{"formula": "monoclinic Nb6Sb4HTe10", "sg": "Cm", "case": "nonmagnetic calculation", "xc": "r²SCAN+rVV10", "density [g/cm³]": 7.93, "cohesive energy [eV/atom]": 4.18, "states at Fermi level [per eV per atom]": 0.318}